compound & space group & method & frequency of the lowest Γ-point optical mode (negative values denote imaginary frequencies) [cm^-1] & basal-plane ρ_e-ph at room temperature [μΩ·cm] & c-axis resistivity due to electron-phonon scattering at room temperature [μΩ·cm] & λ_ep & mean free path l_e of conduction electrons at room temperature [nm] \\
\hline
tetragonal MgZr2Al & P4/mmm, tetragonal & PBEsol & 159.6 & 23.63 & 46.84 & 0.476 & 4.435 \\